Calculations on a neutral Ge vacancy (next to 1 C) in Ge7C (space group P-43m) (32-atom cell, C-rich) with MACE-MPA-0 (machine-learned potential) yield a formation energy of 1.4 eV. Calculations on a neutral vacant Sn site (Va_{Sn}) (next to 5 Sb and 1 Te) in orthorhombic Sn₄Sb₃Te (space group Cmmm) (32-atom supercell, referenced to the pure elements) with PET-MAD-S 1.6 (machine-learned potential) yield a formation energy of 1.0 eV. With PET-OMat-S (machine-learned potential), we obtain for a neutral vacant B site (Va_{B}) (site 1 of 3) in orthorhombic titanium tungsten molybdenum boride Ti₃WMo₂B₄ (space group Amm2) (30-atom supercell, referenced to the pure elements) a formation energy of 2.6 eV. Calculations on a neutral Pt-on-Ge antisite (Pt_{Ge}) (site 3 of 3) in triclinic palladium platinum nickel germanide Pd₄PtNiGe₃ (space group P1) (27-atom supercell, referenced to the pure elements) with r²SCAN+SOC (remark: doubtful: it includes the strain energy of another functional's geometry) yield a formation energy of 2.8 eV. With HSE06, we obtain for a neutral As-on-Ga antisite (site 4 of 4) in In3Ga4P6As (space group Cm) (28-atom cell, from the pure elements) (remark: doubtful: it includes the strain energy of another functional's geometry) a formation energy of 2.8 eV. Calculations on a neutral Te interstitial in CdGeTeO6 (space group P312) (27-atom cell, from the pure elements) with GGA-PBEsol yield a formation energy of 4.3 eV. With GGA-PBEsol, we obtain for a neutral O self-interstitial (Oᵢ) in aureolin (K₃CoN₆O₁₂) (44-atom supercell, referenced to the pure elements) a formation energy of 0.0 eV. With GGA-PBEsol, we obtain for a neutral Al-on-Ga antisite (Al_{Ga}) in rhombohedral ordered Sc₀.₄Ga₀.₂Al₀.₄N (space group R3̄m) (40-atom supercell, referenced to the pure elements) a formation energy of -2.3 eV.